DFT results

Compound, Space group, Functional, Calculated least direct gap [eV], Calculated band gap with spin-orbit coupling [eV]
LiRh(SO4)2, C2/m, HSE, 3.39, 3.37